First-principles data

At the RPBE//rev-vdW-DF2 level, the reaction CH2CHCHCH2O* → CH2CHCHCH2* + O* on Rh(211) shows a barrier height from the adsorbed reactant to the transition state of 0.77 eV.
According to optB88-vdW//rev-vdW-DF2, the decomposition of surface-bound CH3NC(CH3)NCH2 to surface-bound CH3NC(CH3)NCH and hydrogen adatom on Ru(0001) (remark: the same calculation in rev-vdW-DF2 missed its lab check) has a barrier height from the adsorbed reactant to the transition state of 0.56 eV and an apparent activation energy relative to the gas-phase reactant of -2.78 eV.
At the RPBE//rev-vdW-DF2 level, the reaction TiCpCl3* → Ti(cyclo[CCHCHCHCH])Cl3* + H* on Al-terminated Al3Ti(110) shows a barrier height from the adsorbed reactant to the transition state of 1.69 eV and an apparent activation energy relative to the gas-phase reactant of 1.58 eV.
According to optB88-vdW//rev-vdW-DF2, the decomposition of surface-bound CCHCHCCCHO to surface-bound CCHCHCCCO and hydrogen adatom on Ir(211) (remark: the same calculation in rev-vdW-DF2 missed its lab check) has a barrier height from the adsorbed reactant to the transition state of 0.81 eV.